crystal & symmetry & system & theory & remark & result \\
\hline
Fr$_2$TaOCl$_5$ & #107 & (100) slab, d$_{slab}$ = 10.6 Å & HSE06 & - & calculated energy band gap 3.98 eV \\
WMo$_2$Ga & #131 & - & PET-OMAD-S (machine-learned potential) & - & heat of formation -0.11 eV/atom \\
Fe$_2$Co$_2$PtNi & #164 & (10$\bar{1}$0) slab, d$_{slab}$ = 14.0 Å & r²SCAN & - & average DOS within approximately ±0.2 eV of the Fermi level 0.488 states/eV per atom; electron spin polarization in an energy window around E$_F$ -46.37 %; maximum atom-resolved spin moment 3.293 μB \\
Sc4GaC2Bi & P-6m2 & - & PBEsol & - & incompressibility 96 GPa \\
Ti$_2$NbCN$_2$ & #139 & (001) slab, d$_{slab}$ = 12.8 Å & LDA & doubtful: it includes the strain energy of another functional's geometry & γ$_{surf}$ 1.79 J/m2 \\
Nb$_3$S$_4$ & #176 & N dopant on a S site (6-fold site), sublattice concentration 1/16 & HSE06 & - & substitution energy E$_{sub}$ 1.82 eV \\
In5Ga3Te4Se4 & Pm & S substituting for Te (site 4 of 4), 1 in 8 & r2SCAN+D3(BJ) & - & lattice constant a 7.001 Å; cell parameter along the b axis 4.038 Å; cell length c 17.41 Å; ⟨d$_{NN}$⟩ (dopant site, 3-fold coordination) 2.435 Å; relative change in volume per atom -1.945 % \\
CuAl7 & P1 & neutral Al vacancy (next to 8 Al and 4 Cu), 32-atom cell, Al-rich & PBEsol+D3 & doubtful: it includes the strain energy of another functional's geometry & E$_{form}$ 0.77 eV \\
palladium monotelluride (PdTe) & #160 & (11$\bar{2}$0) slab, d$_{slab}$ = 22.1 Å & mBEEF & - & workfunction 5.01 eV \\
In$_3$NP$_2$ & #44 & (010) slab, d$_{slab}$ = 11.9 Å & PBEsol & - & EA 5.13 eV \\
Y2Sc4InGaC2 & I4/mmm & - & optB86b-vdW & - & mixing enthalpy with respect to P4/mmm YSc$_2$InC and P4/mmm YSc$_2$GaC 3.075 meV/atom \\
V2WMo2 & R-3m & (10-11) surface, 3.6 Å film & r2SCAN+rVV10 & - & γ$_{surf}$ 3.52 J/m2 \\
CuGa$_2$Te$_4$ & #121 & neutral interstitial H, 35 atoms per supercell & PBEsol & - & average DOS within approximately ±0.4 eV of the Fermi level 0.363 states/eV per atom \\
Ba$_4$Sr$_8$MgIn$_3$ & #107 & - & PBEsol & - & longitudinal sound speed in the polycrystalline material 2.769 km s⁻¹; polycrystalline shear wave velocity 1.606 km s⁻¹; elastic Debye temperature θ$_D$ 149.8 K \\
Rh$_2$Zn & #139 & (001) slab, d$_{slab}$ = 16.4 Å & PBEsol & - & γ$_{surf}$ 2.94 J/m2 \\
MgZn$_3$S$_2$Se$_2$ & #156 & Ga dopant on a Zn site (site 4 of 6), sublattice concentration 1/18 & MACE-MPA-0 (machine-learned potential) & - & substitution energy E$_{sub}$ 0.52 eV \\